Computed values

## HfZrO₄ (HZO) in #7, lanthanum-titanium pair (LaZr–TiHf), polar orthorhombic phase, Hf and Zr in alternate (001) planes, charge -2, spin 1/2, about C1 symmetry, nucleus: Zr with 7 O at 2.05 to 2.26 Å, 3.47 Å from the atom with the most spin
r2SCAN on HSE06 geometries results
remark: hardly checked against measurements for such a metal; the isotropic part lacks core polarization; in a test radical the isotropic part was over 25% off the all-electron value
anisotropic component (A∥ − A_iso)/2 of the ⁹¹Zr hyperfine tensor: -0.19 MHz

## monoclinic zirconium dioxide, hafnium-oxygen pair (Hf_Zr–Oᵢ), charge -1, spin 1/2, about C1 symmetry, nucleus: Zr with 8 O at 2.06 to 2.37 Å, 2.35 Å from the atom with the most spin
PBEsol on HSE06 geometries results
remark: this charge is never the stable one; the isotropic part lacks core polarization
anisotropic component (A∥ − A_iso)/2 of the ⁹¹Zr hyperfine tensor: -0.35 MHz